1. B-diniobium pentoxide (C2/c), $\mathrm{Ni_{i}}$: r2SCAN meta-GGA (remark: a lower state may be missing) Ni local moment for q = +2 (PAW sphere) 1.58 Bohr magnetons, Ni local moment for q = +1 (PAW sphere) 1.15 Bohr magnetons
2. bare Rh(111), band of the symmetric N-C stretch of CH3 bonded to N (one mode per cell) at the reacting site after the step SiMe3(NMe2) → SiMe3* + NMe2*, 1.0 nm² cell: rev-vdW-DF2 (remark: the product may have lower forms) average interatomic distance in the bonds that stretch 1.472 Å